Calculated properties

crystal & symmetry & case & method & maximum host-atom displacement [Å] \\
\hline
SnInNi6 & P-6m2, #187 & neutral interstitial boron atom, 24-atom supercell & r2SCAN & 0.128 \\
AlCaAsO & P63mc, #186 & neutral aluminum self-interstitial, 32-atom supercell & r2SCAN & 0.540 \\